Computed values

monoclinic YNiO3 perovskite
functional: r2SCAN+U
net magnetic moment μ: 0.20 μB/atom

orthorhombic Ag2InSbO6 (Imma, #74)
functional: r2SCAN+rVV10
net magnetic moment μ: 0.00 μB/atom

triclinic Zn2PdIrS5 (P1, #1)
functional: r2SCAN+rVV10
net magnetic moment μ: 0.00 μB/atom

VOF (Fdd2)
functional: r2SCAN+U
net magnetic moment μ: 0.00 μB/atom

ScAl3B4O12 (C2)
functional: r2SCAN
net magnetic moment μ: 0.00 μB/atom

orthorhombic Sr3ZrSe5 (Pnma, #62)
functional: r2SCAN
net magnetic moment μ: 0.00 μB/atom

hexagonal LaTiAg6 (P6_3/mmc, #194)
functional: r2SCAN
net magnetic moment μ: 0.34 μB/atom

rhombohedral ZnGa2TiO6 (R3, #146)
functional: r2SCAN
net magnetic moment μ: 0.00 μB/atom

triclinic PtSeO5 (P-1, #2)
functional: r2SCAN+rVV10
net magnetic moment μ: 0.00 μB/atom

rhombohedral BBi (R-3m, #166)
functional: r2SCAN+rVV10
net magnetic moment μ: 0.00 μB/atom

rhombohedral Fe3Ga5O12 (R3, #146)
functional: r2SCAN
remark: the magnetic order is undecided
net magnetic moment μ: 0.25 μB/atom

monoclinic Pt2CrO7 (Pm, #6)
functional: r2SCAN+rVV10
remark: the magnetic order is undecided
net magnetic moment μ: 0.03 μB/atom

monoclinic K5SiP3 (P2_1/c, #14)
functional: LAK
net magnetic moment μ: 0.00 μB/atom

trigonal RhPd2 (P-3m1, #164)
functional: r2SCAN
remark: the magnetic order is undecided
net magnetic moment μ: 0.22 μB/atom

hexagonal NbFeGe (P-62m, #189)
functional: r2SCAN
net magnetic moment μ: 0.00 μB/atom

cubic Ti2RuSi (Fm-3m, #225)
functional: r2SCAN
net magnetic moment μ: 0.00 μB/atom